Computed values

Crystal, Symmetry, Theory, ΔE (vs. F-43m phase) [meV/atom]
ZrPtGe, No. 187, RPA@r²SCAN, 49.97